Computed values

otherwise H-covered Si(001)-2×1, reaction AsCl3(g) → AsCl2* + Cl* (dissociative adsorption) at the two atoms of one dimer (bare Si and bare Si), 2.36 nm² cell by rev-vdW-DF2//r²SCAN+rVV10 (remark: not checked against measurements) → adsorption energy before reaction (negative if bound) -0.51 eV, reaction energy (from the separated reactants to the product) -2.84 eV